Calculated properties

formula & space group & case & theory & remark & workfunction [eV] \\
\hline
(112̄0) rhombohedral Cd₂NF surface & #166 & thickness t = 3.5 Å & RPBE & - & 3.9 \\
monoclinic NbSn₂S₄Se₂ & #8 & two-dimensional structure, 1L nanosheet & r²SCAN & doubtful & 5.6 \\